CoSi in P213, free-standing 0.51 nm thick (111) film, 8 atomic layers, unlike faces with the top one Co-terminated and cut 0.71 Å above the next Si layer | RPBE on rescaled r2SCAN geometries (remark: not checked against measurements) | formation energy per atom relative to the parent bulk crystal at 0 K: 0.540 eV per atom | excess energy normalized by the nominal surface area at 0 K: 2.01 J/m^2
NbP in I41md, free-standing 0.61 nm diameter [100] nanowire, 6 atoms per repeat, as Nb3P3 | r2SCAN meta-GGA (remark: not checked against measurements) | formation energy per atom relative to the parent bulk crystal at 0 K: 1.195 eV per atom | excess energy normalized by the nominal surface area at 0 K: 1.80 J/m^2
columbium in Im-3m, freestanding [110]-oriented nanowire, 0.63 nm in diameter,, 8 atoms per unit cell | PBEsol on rescaled r2SCAN geometries (remark: not checked against measurements) | formation energy per atom relative to the parent bulk crystal at 0 K: 1.893 eV per atom | excess energy normalized by the nominal surface area at 0 K: 2.67 J/m^2
wolfram in Im-3m, freestanding [100]-oriented nanowire, 0.76 nm in diameter,, 9 atoms per unit cell | RPBE on rescaled r2SCAN geometries (remark: not checked against measurements) | formation energy per atom relative to the parent bulk crystal at 0 K: 1.738 eV per atom | excess energy normalized by the nominal surface area at 0 K: 3.26 J/m^2
ruthenium monoaluminide in Pm-3m, freestanding [111]-oriented nanowire, 0.81 nm in diameter,, modeled as a periodic Al10Ru10 cell of 20 atoms | r2SCAN meta-GGA (remark: not checked against measurements; magnetic here, unlike the bulk, perhaps spuriously) | formation energy per atom relative to the parent bulk crystal at 0 K: 1.114 eV per atom | excess energy normalized by the nominal surface area at 0 K: 2.72 J/m^2
CuAl2 in I4/mcm, free-standing 0.75 nm thick (101) film, 12 atomic layers, both faces Al-terminated and cut 0.34 Å above the next Cu layer | r2SCAN meta-GGA (remark: not checked against measurements) | formation energy per atom relative to the parent bulk crystal at 0 K: 0.289 eV per atom | excess energy normalized by the nominal surface area at 0 K: 1.21 J/m^2
scandium trialuminide in Pm-3m, freestanding [100]-oriented nanowire, 2.16 nm in diameter,, modeled as a periodic Al66Sc22 cell of 88 atoms | RPBE on rescaled r2SCAN geometries (remark: not checked against measurements) | formation energy per atom relative to the parent bulk crystal at 0 K: 0.274 eV per atom | excess energy normalized by the nominal surface area at 0 K: 1.36 J/m^2
Cu in Fm-3m, free-standing 5.06 nm thick (110) film, 40 atomic layers | RPBE on rescaled r2SCAN geometries (remark: not checked against measurements) | formation energy per atom relative to the parent bulk crystal at 0 K: 0.038 eV per atom | excess energy normalized by the nominal surface area at 0 K: 1.29 J/m^2